According to MS-PBEl, TaW4Mo (space group P21/m, monoclinic) (remark: doubtful: it includes the strain energy of another functional's geometry) has a ΔE_f of -0.08 eV/atom.
According to PBEsol, ZrAuCu3Ni (space group R3m, rhombohedral) has a ΔE_f of -0.34 eV/atom.